Computed values

At the MS2 level, monoclinic GaBAl3N5 (Cm) (remark: doubtful: it includes the strain energy of another functional's geometry) shows an alloy formation enthalpy from the Imm2 parent compounds Ga2Al3N5 and B2Al3N5 of 41.68 meV/atom.